Calculations on RbLiPdF6 in P312 with PBEsol yield a V/N of 16.3 Å³/atom.